First-principles data

[r2SCAN+rVV10] Y2IrAu2 [I4/mmm], (110) surface: surface energy = 1.4 J/m2
[DFT-r2SCAN] monoclinic TaON(1 0 -1) surface [P21]: surface energy = 1.7 J/m2
[r2SCAN+rVV10] trigonal ordered Hg0.5Zn0.5Se0.5S0.5(10-10) surface [P3m1]: surface energy = 0.4 J/m2
[DFT-PBE] orthorhombic Pt3Cd(0 0 1) surface [Pmma]: surface energy = 1.2 J/m2
[DFT-PBE] cubic PaRu(2 1 1) surface [Pm-3m]: surface energy = 1.0 J/m2
[DFT-PBE] tetragonal BaMgAs(0 0 1) surface [P4/nmm]: surface energy = 0.4 J/m2
[DFT-r2SCAN] rhombohedral BaLaCu3(0001) surface [R-3m]: surface energy = 0.3 J/m2
[r2SCAN+rVV10] trigonal Hg2CdCl6(10-10) surface [P-31m]: surface energy = 0.2 J/m2
[DFT-r2SCAN] cubic Ni2TaAl(3 1 1) surface [Fm-3m], spin-unpolarized: surface energy = 2.6 J/m2
[DFT-r2SCAN] GaTe [P63/mmc], (0001) surface: surface energy = 0.0 J/m2
[DFT-PBE] hexagonal KAuGe(0001) surface [P63/mmc], alternate slab termination: surface energy = 0.5 J/m2
[DFT-r2SCAN] orthorhombic NbIrPt(0 0 1) surface [Imm2]: surface energy = 2.4 J/m2
[DFT-PBE] monoclinic MgPt8Ag(1 0 1) surface [Pm]: surface energy = 1.4 J/m2
[rev-vdW-DF2] 2H-CdI2(01-13) surface: surface energy = 0.2 J/m2
[r2SCAN+D4] β-HfNBr(0001) surface [R-3m]: surface energy = 0.1 J/m2
[DFT-PBE] orthorhombic PtAl(0 1 0) surface [Cmcm]: surface energy = 0.5 J/m2